Within r2SCAN meta-GGA, Cd2Be3O5 (space group I-4m2) is found to have a cell volume per atom of 9.9 Å3/atom.

Ta2Zn (space group No. 69) (+1% strain applied along the [010] axis) was studied in WC, where its mean density of states in a window of roughly ±0.2 eV centred on E_F equals 0.798 states/eV per atom and its Fermi-surface average of v_F equals 4.446 10⁵ m/s.

Within DFT (PBEsol), Hf3NbC2Si2 (space group No. 164) (P-3m1 ordered phase, 0% dissimilar pairs) is found to have an optical reflectivity at a wavelength of 589 nm of 48.46 %, a 589 nm refractive index of 3.309, an imaginary refractive index (589 nm) of 2.667, a 193 nm refractive index of 1.967 and an imaginary refractive index (193 nm) of 2.174.

Within r2SCAN+D3(BJ), TaCdI4 (space group No. 12) (remark: doubtful: a missing or small moment may come from starting with too little spin, or none) is found to have a calculated band-gap energy of 0.00 eV.

PbMgSSe (space group No. 160) (P = 6 GPa) was studied in r2SCAN meta-GGA, where its cell volume per atom equals 21.6 Å3/atom.

SrCaMo2O8 (space group No. 82) was studied in HSE06 hybrid DFT, where its calculated E_g (direct) equals 5.033 eV and its median optical transition energy equals 9.275 eV.

Within DFT-LDA, PtNi3 (space group I4/mmm) (spins alternating (100) planes) (remark: doubtful: it includes the strain energy of another functional's geometry) is found to have a total energy minus that of the run with ferromagnetic starting moments of 26.63 meV per Ni atom.

Within LDA (VWN), Ru5CoNi2 (space group No. 139) is found to have a magnetic moment of 0.19 μB/atom.